Relaxed structures from a DFT study of a 6-layer stack of WS2 in AbA BcB AbA CaC AbA BcB stacking; sites lettered from the bottom, anions in capitals

They can include metastable forms, forms that only their symmetry keeps from distorting, and reference structures, such as a clean host or a free molecule. Many lattices were held, and may come from another functional.

A free-standing sheet (12 S and 6 W atoms), relaxed in r2SCAN+rVV10:
18
Lattice="2.7482 -1.5867 0 2.7482 1.5867 0 0 0 49" pbc="T T F"
S 0 0 7.299
W 1.832 0 8.863
S 0 0 10.428
S 1.832 0 13.561
W 3.664 0 15.126
S 1.832 0 16.69
S 0 0 19.811
W 1.832 0 21.376
S 0 0 22.94
S 3.664 0 26.06
W 0 0 27.625
S 3.664 0 29.19
S 0 0 32.31
W 1.832 0 33.874
S 0 0 35.44
S 1.832 0 38.571
W 3.664 0 40.135
S 1.832 0 41.7

A free-standing sheet (12 S and 6 W atoms), relaxed in rev-vdW-DF2:
18
Lattice="2.7455 -1.5851 0 2.7455 1.5851 0 0 0 49" pbc="T T F"
S 0 0 7.397
W 1.83 0 8.975
S 0 0 10.555
S 1.83 0 13.606
W 3.661 0 15.186
S 1.83 0 16.765
S 0 0 19.815
W 1.83 0 21.395
S 0 0 22.974
S 3.661 0 26.025
W 0 0 27.605
S 3.661 0 29.184
S 0 0 32.235
W 1.83 0 33.814
S 0 0 35.394
S 1.83 0 38.446
W 3.661 0 40.025
S 1.83 0 41.603

A free-standing sheet (12 S and 6 W atoms), relaxed in optB86b-vdW:
18
Lattice="2.7439 -1.5842 0 2.7439 1.5842 0 0 0 49" pbc="T T F"
S 0 0 7.357
W 1.829 0 8.936
S 0 0 10.516
S 1.829 0 13.583
W 3.659 0 15.162
S 1.829 0 16.742
S 0 0 19.807
W 1.829 0 21.388
S 0 0 22.967
S 3.659 0 26.032
W 0 0 27.612
S 3.659 0 29.192
S 0 0 32.258
W 1.829 0 33.837
S 0 0 35.418
S 1.829 0 38.485
W 3.659 0 40.064
S 1.829 0 41.644

A free-standing sheet (12 S and 6 W atoms), relaxed in LDA:
18
Lattice="2.7114 -1.5654 0 2.7114 1.5654 0 0 0 49" pbc="T T F"
S 0 0 7.758
W 1.808 0 9.323
S 0 0 10.889
S 1.808 0 13.823
W 3.615 0 15.389
S 1.808 0 16.955
S 0 0 19.895
W 1.808 0 21.462
S 0 0 23.027
S 3.615 0 25.971
W 0 0 27.537
S 3.615 0 29.103
S 0 0 32.046
W 1.808 0 33.611
S 0 0 35.178
S 1.808 0 38.112
W 3.615 0 39.678
S 1.808 0 41.243
